DD-RSH-CAM, as a correction to r2SCAN predicts that the (010) surface of Mg3SeS2 (Cc) has an IP (DD-RSH-CAM) of 7.75 eV and a DD-RSH-CAM electron affinity of 2.67 eV.